DFT results

Q: What does r2SCAN+D4 give for PoS2 [P-3m1]?
A: The min[E_VB1(k) − E_VB2(k)] for the top two valence bands near the VBM is 0.77 eV, the lowest hole effective mass in any crystal direction is 0.61 m_0, the hole effective mass in the heaviest direction is 0.69 m_0 and the VB1–VB2 splitting at the VBM is 0.88 eV.